Calculated properties

Q: What does PBEsol+SOC give for a neutral missing Lu atom in FrLuO₂ [P6₃/mmc, no. 194] (32 atoms per supercell) (remark: doubtful: the moment doesn't fit the electron count, so bands are partly filled on this k-mesh)?
A: The net spin magnetic moment per cell is 2.85 μB, the maximum site-projected spin moment is 0.335 μB and the largest magnitude of the atomic orbital moment μL is 0.038 μB.

Task: estimate the r2SCAN meta-GGA result for an Au atom occupying a B lattice site in wurtzite BP [P6₃mc, no. 186] (1 of 36 replaced).
Answer: energy of substitution 4.50 eV

Task: estimate the r2SCAN+SOC result for CaPtGa(112̄0) [P6̄m2, no. 187] (thickness t = 6.4 Å) (remark: doubtful: it includes the strain energy of another functional's geometry).
Answer: γ_surf 1.17 J/m^2

Q: What does DFT (PBEsol) give for a Ni atom occupying a Sn lattice site in Sn₂TiO₄ [P4₂/mbc, no. 135] (1 of 8 replaced) (remark: doubtful: the moment doesn't fit the electron count, so bands are partly filled on this k-mesh)?
A: The net spin magnetic moment per cell is 1.892 μB and the maximum site-projected spin moment is 1.343 μB.

Task: estimate the HSE06 hybrid DFT result for a neutral missing Nb atom (next to 12 Co, 1 Mo and 3 Nb) in Nb₃MoCo₈ [P3m1, no. 156] (relative to the pure elements, supercell of 36 atoms) (remark: doubtful: it includes the strain energy of another functional's geometry).
Answer: defect formation energy 1.97 eV

Task: estimate the HSE06 hybrid DFT result for Sc₄GeO₈(100) [C2/m, no. 12] (thickness t = 15.1 Å).
Answer: ionization potential 8.95 eV

Q: What does HSE06 hybrid DFT give for Sc2Si3 [Fdd2]?
A: The D(E) averaged from about 0.4 eV below to about 0.4 eV above EF is 0.286 states/eV per atom.

Q: What does HSE06 hybrid DFT give for Zn substituting for Mg in MgHg2Te3 [Imm2] (1 in 5)?
A: The calculated largest gap near EF is 0.848 eV and the calculated energy gap between occupied and unoccupied states is 0.848 eV.